Computed values

Compound & System & Theory & Remark & Energy relative to the wz film [meV per formula unit] \\
\hline
layered hexagonal (held flat) GaN & clamped to the wurtzite phase's (0001) plane at -1% biaxial strain & GGA-PBEsol & not checked against measurements & 612.7 \\
Y-substituted AlN in the layered hexagonal phase, kept flat, with Y at 16.7% cation-site occupancy & clamped to the wurtzite phase's (0001) plane at -1% biaxial strain, one quasi-random Al40Y8N48 cell & HSE06 on r2SCAN+rVV10 geometries & not checked against measurements & 456.7 \\
layered hexagonal (held flat) AlN with Sc on 41.7% of the cation sites & clamped to the wurtzite phase's (0001) plane at +2% biaxial strain, one quasi-random Al28Sc20N48 cell & HSE06 on r2SCAN+rVV10 geometries & not checked against measurements & 67.0 \\
La-substituted AlN in the layered hexagonal phase, kept flat, with La at 8.33% cation-site occupancy & clamped to the wurtzite phase's (0001) plane at +2% biaxial strain, one quasi-random Al44La4N48 cell & r²SCAN & not checked against measurements & 326.6 \\
Y-substituted Al0.67Sc0.33N in the layered hexagonal phase, kept flat, with Y at 8.33% cation-site occupancy & clamped to the wurtzite phase's (0001) plane at +2% biaxial strain, one quasi-random Al28Sc16Y4N48 cell & r2SCAN+rVV10 & not checked against measurements & 117.7 \\
Y-substituted GaN in the layered hexagonal phase, kept flat, with Y at 8.33% cation-site occupancy & clamped to the wurtzite phase's (0001) plane at -2% biaxial strain, one quasi-random Ga44Y4N48 cell & HSE06 on r2SCAN+rVV10 geometries & not checked against measurements & 578.8 \\
Sc-substituted GaN in the layered hexagonal phase, kept flat, with Sc at 8.33% cation-site occupancy & clamped to the wurtzite phase's (0001) plane at +1% biaxial strain, one quasi-random Ga44Sc4N48 cell & r2SCAN+rVV10 & not checked against measurements & 462.5 \\
Lu-substituted AlN in the layered hexagonal phase, kept flat, with Lu at 16.7% cation-site occupancy & clamped to the wurtzite phase's (0001) plane at +1% biaxial strain, one quasi-random Al40Lu8N48 cell & LDA & not checked against measurements & 275.8 \\